formula, symmetry, system, method, remark, substitution energy [eV]
full-Heusler Co₂FeAl, -, "silicon substituting for aluminum (SiAl), 1 in 8", DFT (PBEsol), -, -0.42
CdI2-type HfTe₂, -, "iodine substituting for tellurium (ITe), 1 in 18", optB88-vdW, doubtful: it includes the strain energy of another functional's geometry, -0.75
Hf₆O, "R3̄, no. 148", "vanadium substituting for hafnium, 1 in 24", N12, doubtful: it includes the strain energy of another functional's geometry, 1.13
Hf6C5, R-3m, "Zr substituting for Hf (site 2 of 3), 1 in 18", DFT (PBEsol), -, 0.05
Ti₄VC₂N₃, "R3m, no. 160", "arsenic substituting for nitrogen (As_N) (site 3 of 3), 1 in 12", DFT-LDA, doubtful: it includes the strain energy of another functional's geometry, 4.92
Pd₃Ni₅Ge₄, "Pm, no. 6", "zinc substituting for palladium (ZnPd) (site 1 of 3), 1 in 6", PET-MAD-S 1.6 (machine-learned potential), -, 0.92
Au₇Zn, "Fm3̄m, no. 225", "mercury substituting for zinc (HgZn), 1 in 4", HSE06 hybrid DFT, -, 0.51
SnGeSi₂O₈, "P2/m, no. 10", "antimony substituting for tin (SbSn), 1 in 4", HSE06 hybrid DFT, doubtful: it includes the strain energy of another functional's geometry, 3.12
Ti₅In₆, "C2/m, no. 12", "niobium substituting for titanium (NbTi) (site 2 of 3), 1 in 15", HSE06 hybrid DFT, -, 0.59
Ti4Cu2O, Fd-3m, "Ta substituting for Cu, 1 in 8", DFT (PBEsol), -, 1.15
Sc₅GaN₆, "C2/m, no. 12", "zirconium substituting for scandium (ZrSc) (site 2 of 3), 1 in 15", r2SCAN meta-GGA, -, 0.20
L10 NiFe, "P4/mmm, no. 123", "niobium substituting for nickel (NbNi), 1 in 16", r2SCAN meta-GGA, -, 1.16
Ba₂HfFeO₆, "Fm3̄m, no. 225", "chlorine substituting for oxygen (ClO), 1 in 18", HSE06 hybrid DFT, doubtful: it includes the strain energy of another functional's geometry, -0.41
KNaPtTe₂, "Cmc2₁, no. 36", "bromine substituting for tellurium (BrTe) (7-fold site), 1 in 12", r2SCAN meta-GGA, -, 0.19
AgInS₂, "Pmn2₁, no. 31", "tellurium substituting for sulfur (TeS) (next to 1 Ag and 3 In), 1 in 16", MACE-MPA-0 (machine-learned potential), -, 0.25
Pt₂Al₃, "P3̄m1, no. 164", "niobium substituting for aluminum (NbAl) (6-fold site), 1 in 18", DFT (PBEsol), -, 2.48